threefold-coordinated Si with two O and one Si neighbours and an unpaired dangling bond, near the SiO2/Si(001) interface (model 2), 0.9 Å into the amorphous SiO2 from interface 1, total charge 0, reaction: Si-H + H2O → Si-OH + H2 / HSE06 hybrid DFT (remark: one path at one site in one model; not checked against measurements) / IS energy vs. isolated neutral passivated site + H2O(g): -0.11 eV / energy of the transition state with respect to a lone neutral passivated site and a free H2O molecule: 1.46 eV
silicon dangling bond with three oxygen back bonds near the interface between SiO2 and the polar surfaces of 4H-SiC, 4.6 Å into the amorphous SiO2 from interface 1, the Si face, (0001), of 4H-SiC against SiO2, total charge 0, reaction: Si-Cl + H2O → Si-OH + HCl / r2SCAN meta-GGA (remark: one path at one site in one model; an end point may not be fully relaxed; not checked against measurements) / IS energy vs. isolated neutral passivated site + H2O(g): -0.24 eV
silicon dangling bond back-bonded to one oxygen and two germanium atoms near the interface of HfO2/SiO2 on Si0.75Ge0.25(001) biaxially strained to match silicon, 0.4 Å into the Si0.75Ge0.25 from interface 4, the lower (001) face of Si0.75Ge0.25 against SiO2, total charge 0, reaction: Si-H + H2O → Si-OH + H2 / RPBE (remark: one path at one site in one model; not checked against measurements) / IS energy vs. isolated neutral passivated site + H2O(g): -0.67 eV / energy of the transition state with respect to a lone neutral passivated site and a free H2O molecule: 1.61 eV
O3≡Si• dangling bond near the SiO2/Si0.75Ge0.25(001) interface, with the Si0.75Ge0.25 pseudomorphically strained to Si, 3.6 Å into the amorphous SiO2 from interface 2, total charge 0, reaction: Si-F + H2O → Si-OH + HF / r2SCAN+rVV10 (remark: one path at one site in one model; not checked against measurements) / IS energy vs. isolated neutral passivated site + H2O(g): -0.44 eV / energy of the transition state with respect to a lone neutral passivated site and a free H2O molecule: 0.82 eV
interface between Si4O5N2 and Si(001), Si dangling bond (backed by three Si, a model of the Pb1 centre) near the interface, 1.0 Å into the Si from interface 2, total charge 0, reaction: among the atoms of Si-F + H2O, a step that breaks Si-F and Si-O and forms Si-O and Si-F / RPBE (remark: one path at one site in one model; not checked against measurements) / IS energy vs. isolated neutral passivated site + H2O(g): 0.46 eV / E_final − [E(isolated neutral passivated site) + E(H2O, gas)]: 1.29 eV